{"compound": "SnCuIrNi", "space_group": "F-43m", "method": "DFT-r2SCAN", "mean Bader basin volume (Ni) [Å³]": 11.9, "mean Bader basin volume (Ir) [Å³]": 19.1, "mean Bader basin volume (Cu) [Å³]": 11.0, "mean Bader basin volume (Sn) [Å³]": 14.4}
{"compound": "CrBa₃Sb₂O₉", "space_group": "P-3m1", "method": "r2SCAN+U", "electrons per atom (filled shells, Ba 5p)": 5.9, "band centre from the Fermi level (filled shells, Ba 5p) [eV]": -12.78, "electrons per atom (filled shells, Cr 3d)": 4.1, "band centre from the Fermi level (filled shells, Cr 3d) [eV]": -3.56, "electrons per atom (filled shells, Sb 5s)": 0.9, "band centre from the Fermi level (filled shells, Sb 5s) [eV]": -9.35}
{"compound": "SrAg2Zn4", "space_group": "I4/mmm", "method": "DFT-r2SCAN", "unscreened plasma energy of free electrons [eV]": 5.27, "lowest plasmon [eV]": 10.75, "plasmonic quality −ε1/ε2 at 633 nm": 0.36, "sunlight absorbed by an opaque piece [%]": 34, "daylight through a 10 nm film [%]": 26, "width of hyperbolic range [eV]": 0.00}
{"compound": "ordered Mg₀.₅Zn₀.₅Rh", "space_group": "Fm-3m", "method": "DFT-r2SCAN", "mean Bader charge (Mg) [e]": 1.59, "mean Bader charge (Rh) [e]": -0.96, "mean Bader charge (Zn) [e]": 0.33}
{"compound": "PdVO4", "space_group": "I41md", "method": "DFT-r2SCAN", "hydrostatic bulk modulus [GPa]": 220}
{"compound": "SnAuYS₃", "space_group": "Pnma", "method": "r2SCAN shifted to the HSE06 gap", "refractive index at 589 nm (along a)": 4.22, "refractive index at 589 nm (along b)": 3.57, "refractive index at 589 nm (along c)": 3.55}
{"compound": "Hf₂CrS₄", "space_group": "C2/m", "method": "DFT-r2SCAN", "formation energy [eV per atom]": -1.52}
{"compound": "ScCoSn4", "space_group": "I4/mcm", "method": "DFT-r2SCAN", "resistivity times mean free path along worst axis [×10⁻¹⁶ Ω m²]": 31.7}
{"compound": "InPtF₆", "space_group": "P-1", "method": "DFT-r2SCAN", "elastic constant (C24) [GPa]": -16.1, "elastic constant (C25) [GPa]": -1.8, "elastic constant (C26) [GPa]": 1.0, "elastic constant (C34) [GPa]": -7.1, "elastic constant (C35) [GPa]": 3.4, "elastic constant (C36) [GPa]": -1.9}
{"compound": "CrNi6Au", "space_group": "P4/mmm", "method": "DFT-r2SCAN", "remark": "metallic, and in good metals electrons carry most of the heat", "bulk over shear modulus": 2.14, "longitudinal sound speed [km/s]": 5.36, "transverse sound speed [km/s]": 2.87, "mean sound speed [km/s]": 3.21, "Debye temperature [K]": 422, "minimum lattice thermal conductivity [W/(m K)]": 1.2}
{"compound": "ReK₅O₆", "space_group": "C2/m", "method": "DFT-r2SCAN", "mean Bader basin volume (K) [Å³]": 19.2, "mean Bader basin volume (Re) [Å³]": 8.9, "mean Bader basin volume (O) [Å³]": 15.5}
{"compound": "Al₁₂InMg₁₆", "space_group": "I-43m", "method": "DFT-r2SCAN", "volume [Å³ per atom]": 19.9}
{"compound": "Ni₂EuB₂C", "space_group": "I4/mmm", "method": "DFT-r2SCAN", "reflectance (450 nm) [%]": 53, "reflectance (550 nm) [%]": 49, "reflectance (633 nm) [%]": 50, "reflectance (650 nm) [%]": 51}
{"compound": "PdCaN", "space_group": "P4₂/mmc", "method": "DFT-HSE06", "calculated band gap [eV]": 0.00}
{"compound": "Cu6TaVS8", "space_group": "P-4m2", "method": "DFT-r2SCAN", "quadrupole coupling size (V) [MHz]": 0.460, "highest NQR line (V) [MHz]": 0.098}
{"compound": "Al₄Ni₂LuLa", "space_group": "Amm2", "method": "DFT-r2SCAN", "permittivity at 633 nm (ε1)": 1.6, "permittivity at 633 nm (ε2)": 22}